| compound | space group | case | functional | remark | result |
|---|---|---|---|---|---|
| cubic yttrium oxide | - | nitrogen-aluminum pair (N_O–Al_Y), charge +4, C1 symmetry, local vibrational mode: the 6th highest of 6 | r2SCAN | its lab check passed, but had no case like this | harmonic wavenumber 691 cm-1; harmonic wavenumber (¹⁵N in place of ¹⁴N at the defect's N) 688 cm-1 |
| Si(100)-(2×1), with one H on each dimer atom | - | reaction Si-H* + SiH3Me → Si-SiH2Me* + H2 (ligand exchange on a hydrogen-ended surface), 1.18 nm² cell | r2SCAN+rVV10 | - | zero-point correction to the activation barrier (from the adsorbed state) -0.05 eV; zero-point correction to the transition-state energy (relative to the separated reactants) -0.05 eV; zero-point correction to the adsorption energy before reaction 0.01 eV; zero-point correction to the reaction energy (from the separated reactants to the separated products) -0.12 eV |
| O vacancy capturing one H in amorphous Sn-Zn-O (Sn:Zn = 2:1) | - | mean over sites | r2SCAN | a learned potential made the glass; not checked against measurements; leaves out levels buried in the valence band, so may be too shallow; some of its traps are shallow in r2SCAN, and may ionise in a larger cell | filled Kohn-Sham defect level relative to the conduction band minimum (charge -1) -0.20 eV |
| amorphous indium gallium zinc oxide with an atomic ratio of In:Ga:Zn = 1:2:1 | - | O atom (bonded to 2 Ga and 1 Zn; 3.68 Å from the defect) at an O vacancy (charge +2; the missing O was bonded to 1 In and 2 Ga; nearest metals Ga at 2.1 Å, Ga at 2.3 Å, In at 3.2 Å, In at 3.4 Å and Ga at 3.5 Å) | r2SCAN | not checked against measurements; a learned potential made the glass; the structure isn't a minimum in HSE06; includes a lasting rearrangement of the glass; without the cell's charged background, about 0.2 eV higher per unit of positive charge; with the core hole its sign may differ | initial-state O 1s binding-energy shift (relative to its element's mean in the defect-free film) 0.13 eV; initial-state O 1s binding-energy shift (relative to the same atom without the defect) 0.05 eV |
| aqueous conversion of [Ce(C7H3NO4)(H2O)6]⁺ (capped square antiprismatic, doublet, ligand bound by 2 carboxyl O and 1 ring N) to [Ce(C7H3NO4)(H2O)4]⁺ (capped trigonal prismatic, doublet, ligand bound by 2 carboxyl O and 1 ring N) | - | balanced by liquid water; ligand, in any protonation state: dipicolinate | LC-ωPBE-D3(BJ)/SMD//B3LYP-D4 with no outer waters | not checked against measurements | standard Gibbs energy change at 25 °C 1.6 kJ/mol |
| gas-phase dissociative electron attachment e⁻ + YCl2(NEt2) → YCl2 + NEt2⁻ | - | - | PBE0-D3(BJ)//ωB97X-D3(BJ) | not checked against measurements | thermochemical threshold energy at 0 K 3.09 eV |
| bare GaN(10-10) | - | reaction InMe3 → InMe2* + Me* (dissociative adsorption), 0.99 nm² cell | r2SCAN+rVV10 | not checked against measurements | adsorption energy before reaction (negative if bound) -1.84 eV; reaction energy (from the separated reactants to the product) -2.66 eV; reaction energy (from the separated reactants to the product, at the best site found) -2.81 eV |
| low-cristobalite SiO2(101) (single-silanol coverage: 4.9 nm⁻²) | - | band of the Si-O stretch of OH bonded to Si (mixed with the bend of OH bonded to Si; motion of the slab's own bonds; one mode per cell) at the reacting site before the step O-Hf(OMe)3* + H2S → O-Hf(OMe)2(SH)* + MeOH (earlier: Hf(OMe)4 monomer binds at O-H and loses OMe as MeOH), 1.6 nm² cell | rev-vdW-DF2 | - | mean length of the stretching bonds 1.631 Å |
| gaseous Y(OAc)3 | - | name: tris(acetato)yttrium | ωB97X-D3(BJ) | - | zero-point energy 4.190 eV |
| bond-breaking step N2H4* → NH2NH* + hydrogen adatom on ruthenium (10-15) with a preadsorbed C2H5 density of 5.9 nm⁻² | - | 1.35 nm² cell | optB88-vdW//rev-vdW-DF2 | not checked against measurements; the layer rearranges into a lower form than its reference; the layer rearranges into a higher form than its reference, and a lower one may exist; the layer has a lower arrangement that the search missed; the search may have missed a lower arrangement of the layer | reaction energy (each species adsorbed separately) -0.46 eV |
| amorphous indium gallium oxide with an atomic In:Ga ratio of 1:1 | - | O atom (bonded to 2 In and 2 Ga; 2.65 Å from the defect) at an O vacancy (charge 0; the missing O was bonded to 3 In and 1 Ga; nearest metals Ga at 1.5 Å, In at 2.0 Å, In at 2.4 Å, In at 2.5 Å and Ga at 3.5 Å) | LAK on r2SCAN geometries | such values missed their lab check; a learned potential made the glass | quadrupole coupling C_Q of ¹⁷O 4.09 MHz |
| SOCl2 adsorbed on the clean m-HfO2(-111) surface | - | coverage 0.76 per nm², intact | r2SCAN+rVV10 | partly dissociated, with a bond stretched by over 18%; at best metastable, as a reacted form is lower in r2SCAN+rVV10 | deformation energy of the surface 1.96 eV; deformation energy of the adsorbate 2.03 eV; interaction energy of the deformed adsorbate and surface -6.14 eV; nonlocal dispersion term of the adsorption energy -0.48 eV; zero-point energy change on adsorption 0.05 eV; highest harmonic wavenumber of the adsorbate 1148 cm-1 |
| NbCl5/Si-terminated NbSi2(10-12) with an H precoverage of 9.8 nm⁻² | - | 1.53 nm² cell | r2SCAN+rVV10//rev-vdW-DF2 | the same calculation in rev-vdW-DF2 missed its lab check on clean surfaces; the surface itself rearranges; the layer rearranges into a higher form than its reference, and a lower one may exist; it may split as it lands | change in adsorption energy from the clean surface (positive if weaker) 1.28 eV |
| Sc migration along the fcc Rh Σ11 (113)[1-10] symmetric tilt GB | - | - | PBEsol | the same calculation in r2SCAN missed its lab check | energy of the substitutional Sc above the most stable state of Sc there 0.00 eV; energy of the pair of substitutional Sc and a vacancy on Rh sites above the most stable state of Sc there 0.90 eV |
| clean Ir(111) surface | - | band of the antisymmetric C-H stretch of CH2 bonded to C and Ir (one mode per cell) at the reacting site before the step ZnEt* → Zn* + Et* (earlier: ZnEt2 dissociates at its bond to Et), 1.0 nm² cell | PBEsol | such values missed their lab check in r2SCAN+rVV10 | harmonic wavenumber 2995 cm-1 |
| gaseous SF | - | name: sulfur monofluoride | binary-encounter-Bethe (BEB) theory on G0W0 levels//ωB97X-D3(BJ) | not checked against measurements | electron-impact ionization rate coefficient (Maxwellian electrons, kT = 2 eV) 1.1e-16 m³/s; electron-impact ionization rate coefficient (Maxwellian electrons, kT = 3 eV) 8.7e-16 m³/s; electron-impact ionization rate coefficient (Maxwellian electrons, kT = 5 eV) 5.6e-15 m³/s; electron-impact ionization rate coefficient (Maxwellian electrons, kT = 10 eV) 2.9e-14 m³/s |
| bilayer of BiTeI (Te-Bi-I from the bottom) in AbC AcB stacking | - | sites lettered from the bottom, anions in capitals | HSE06 on r2SCAN+rVV10 geometries | not checked against measurements | valence band maximum relative to the vacuum above (at 0.24 of the way from Γ to K) -6.375 eV; share of the valence band maximum on layer 1 from the bottom 6 %; share of the valence band maximum on layer 2 from the bottom 94 %; conduction band minimum relative to the vacuum above (at Γ) -4.703 eV; share of the conduction band minimum on layer 1 from the bottom 91 %; share of the conduction band minimum on layer 2 from the bottom 9 % |
| In3AlAs4 | P-43m | Sr on In's site, an ordered alloy | HSE06 | a further charge may be stable; a lower state may be missing; not checked against measurements | highest stable charge 1 e; lowest stable charge -1 e |
| amorphous Ga-Zn oxide (Ga:Zn = 1:2) | - | O atom (neighbours Zn at 1.93 Å (which has 3 O), Zn at 1.95 Å (4 O), Zn at 1.98 Å (5 O), Zn at 2.01 Å (4 O); 2.67 Å from the defect) at an O vacancy holding one H (charge -1; as H on metal; the missing O was bonded to 1 Ga and 3 Zn; nearest metals Zn at 1.8 Å, Zn at 1.9 Å, Ga at 2.3 Å, Zn at 2.4 Å and Zn at 3.3 Å) | r2SCAN | such values missed their lab check; a learned potential made the glass; metals trap two of the electrons, and in HSE06 such forms are almost never as stable as charge +1; includes a lasting rearrangement of the glass | quadrupole coupling C_Q of ¹⁷O -1.43 MHz; field-gradient asymmetry η 0.21 |
| low-density a-InGaZnO4 (ρ = 4.75 g/cm³) | - | In atom (bonded to 5 O; to 4 O without the defect; 2.73 Å from the defect) at interstitial H (charge +1; as a hydroxyl; nearest metals Ga at 2.4 Å, Zn at 2.6 Å, In at 2.7 Å, Ga at 3.2 Å and Zn at 3.3 Å) | LAK on r2SCAN geometries | such values missed their lab check, which had only other elements; a learned potential made the glass; includes a lasting rearrangement of the glass | quadrupole coupling C_Q of ¹¹⁵In -312 MHz |
| BN | F-43m | C on B's site next to Mg on B's site, charge +1, spin 1/2, about Cs symmetry, nucleus: C with 4 N at 1.44 to 1.52 Å, part of the defect, 4.3 Å from the atom with the most spin | HSE06 | - | principal ¹³C hyperfine value (smallest in size) 0.24 MHz; principal ¹³C hyperfine value (middle in size) -0.65 MHz; principal ¹³C hyperfine value (largest in size) -0.68 MHz; core-polarization part of the isotropic ¹³C hyperfine coupling -0.17 MHz |
| AlCp adsorbed on Al/Cu-terminated η2-CuAl(001) (axes b < c < a) | - | - | optB88-vdW//rev-vdW-DF2 | the same calculation in rev-vdW-DF2 missed its lab check on binding energies | harmonic free energy of adsorption at 10 Pa (200 °C) -0.18 eV; harmonic free energy of adsorption at 10 Pa (300 °C) 0.05 eV; harmonic free energy of adsorption at 10 Pa (400 °C) 0.27 eV |
| the reaction AlH(CH3)2* + RuF5* → AlH(CH3)2F* + RuF4* on Al/Ru-terminated RuAl(110) | - | - | harmonic transition-state theory on r2SCAN+rVV10//rev-vdW-DF2 | the same calculation in rev-vdW-DF2 missed its lab check on barriers; the energy of spin polarization is rev-vdW-DF2's; close to its periodic image, so may depend on the cell's size; only an estimate, as no saddle converged; the slab's lower magnetic state isn't used | log10 of the backward rate constant in s⁻¹ (300 °C, per site at unit coverages) -2.2 |
| the gas-phase insertion TiCpCl3 + SiF2 → Ti(SiClF2)CpCl2 | - | - | ωB97X-D3(BJ) | - | Ti-Cl distance (broken bond, in the product) 3.82 Å; Ti-Cl Mayer bond order (broken bond, in the product) 0.04; Ti-Si distance (new bond in the product) 2.49 Å; Ti-Si Mayer bond order (new bond in the product) 0.89; Si-Cl distance (new bond in the product) 2.05 Å; Si-Cl Mayer bond order (new bond in the product) 1.15 |